DFT results

formula; case; functional; remark; IR intensity loss per cell (equivalent single line of the same peak height) [km/mol]
α-cristobalite SiO2(101) with a single-silanol density of 4.9 nm⁻²; "loss peak (mostly the O-H stretch of weakly hydrogen-bonded OH bonded to Si; the higher in wavenumber of 2 such) in the infrared difference spectrum (after less before, reacting groups only, field normal to the surface, 20 cm-1 line width) of the step O-SiMe3* + HfCl4 → O-HfCl3* + SiMe3Cl (earlier: SiMe3(NMe2) binds at O-H and loses NMe2 as HNMe2), cell covering 1.6 square nanometres"; r2SCAN+rVV10; "not checked against measurements; the product may have lower forms"; 1.1